At the r2SCAN+U level, CrVF8 in P-1 shows a formation energy per atom of -2.88 eV atom⁻¹. According to r2SCAN+U, ScCrF5 in #12 has a formation energy per atom of -3.57 eV atom⁻¹. At the r²SCAN level, RuAl2Si in P21/c shows a ρ of 5.31 g/cm^3, a formation energy ΔE_cp relative to the most competing phases of 205 meV per atom, a cohesive energy of 4.91 eV atom⁻¹ and a density of states at the Fermi energy of 0.24 per eV per atom. At the r2SCAN+rVV10 level, MnZr3N5 in #12 shows a max. atomic moment of 3.18 Bohr magnetons, a saturation magnetisation μ_0M_s of 0.00 T, an absolute value of the spin polarization at E_F of 0.00 % and a ferromagnetic stabilization energy relative to the lowest competing magnetic order of -45 meV per magnetic atom. At the r2SCAN+DMFT at 600 K, paramagnetic level, AgNiO3 in #148 (double counting: following, bands: r2scan, kelvin: 600) shows a band gap of the paramagnetic state from DMFT of 0.0 eV, a m*/m_DFT from DMFT of 1.11, a Sommerfeld parameter γ per f.u. in dynamical mean-field theory (DMFT) of 9.8 mJ/(mol K²), a maximum persistent local moment μ_loc (one Cartesian component, paramagnetic DMFT) of 0.08 Bohr magnetons and a largest DMFT instantaneous local moment m_inst along the spin quantisation axis of 1.24 Bohr magnetons. According to r²SCAN, Hf2GeN4 in #62 has a volume per atom of 10.9 Å^3/atom. At the r2SCAN+rVV10 level, ZnRh2SnO6 in #8 shows a volume per atom of 11.3 Å^3/atom. At the r²SCAN level, LaV3SiBi in #38 shows a ρ of 7.12 g/cm^3, a formation energy ΔE_cp relative to the most competing phases of 303 meV per atom, a cohesive energy of 4.62 eV atom⁻¹ and a density of states at the Fermi energy of 0.66 per eV per atom. According to r²SCAN, In2Al in #71 has a magnetic moment per atom of 0.00 μ_B/atom. At the HSE level, RbBaNbO4 in Pnma shows a computed minimum vertical gap between the valence and conduction bands of 5.87 eV. At the r2SCAN+rVV10 level, NiHfSe4 in P-3m1 shows a magnetic moment per atom of 0.00 μ_B/atom. According to r²SCAN, rock-salt magnesium monosulfide has a magnetic moment per atom of 0.00 μ_B/atom.